First-principles data

Calculations on model 2 of the a-SiO$_{2}$/a-InGaZnO$_{4}$ interface with a nearby oxygen vacancy (3.0 Å into the amorphous SiO2 from interface 2, at a site bonded to 2 Si) with HISS (remark: one site in one model; a metastable level in HSE06; a nearby site is lower; a lower state of another sort isn't counted; the same calculation in HSE06 missed its lab check) yield a (+1/0) charge transition level above the VBM of amorphous InGaZnO$_{4}$ of 2.41 eV.